First-principles data

[EAM (force field)] L10 AuCu (110), 8.0-Å-thick slab: surface energy = 1.34 J/m²
[r2SCAN] TiGeO4 (001) [P-42_1m], 11.8-Å-thick slab (remark: doubtful: it includes the strain energy of another functional's geometry): surface energy = 2.14 J/m²
[PBEsol] Al2PAs (11-20) [P3m1], 3.9-Å-thick slab: surface energy = 0.71 J/m²
[PBE] GeSc2Te4 (100) [I-4m2], 8.9-Å-thick slab: surface energy = 0.25 J/m²
[PBEsol] cobalt distannide (CoSn2) [I4/mcm], (101) facet, 8.2-Å-thick slab: surface energy = 0.93 J/m²
[PET-OMat-S (machine-learned potential)] HfTiSi2 (010) [Pmc2_1], 10.2-Å-thick slab: surface energy = 2.24 J/m²
[PBE] MnP-type nickel monosilicide (001), 8.5-Å-thick slab: surface energy = 1.90 J/m²
[MACE-MPA-0 (machine-learned potential)] NaCrSe2 (11-20) [R-3m], 3.7-Å-thick slab: surface energy = 0.39 J/m²